{"compound": "ZrPd2P2", "space_group": "P-3m1, no. 164", "method": "r2SCAN", "electrical resistivity at 300 K [μΩ-cm]": 23.9}
{"compound": "HgZn3S4", "space_group": "P-43m", "method": "PBEsol", "formation energy per atom [eV atom⁻¹]": -0.65}
{"compound": "BaCuInSn", "space_group": "R3m, no. 160", "system": "on the lattice of BaPdInSn", "method": "r2SCAN", "ρλ figure of merit for basal-plane transport [10⁻¹⁶ Ω m²]": 28.84, "product of resistivity and electron mean free path along the c direction [10⁻¹⁶ Ω m²]": 60.02}
{"compound": "Ba2ZnSeO6", "space_group": "Fm-3m, no. 225", "method": "GW (G0W0 from r²SCAN)", "computed minimum direct band gap [eV]": 1.347}